* ordered Hf₀.₅Zr₀.₅O₂ (Cmmm), H interstitial defect: DFT (r2SCAN) (remark: this charge state isn't settled) distance from the H atom to its nearest neighbour, Hf (charge -5) 2.10 Å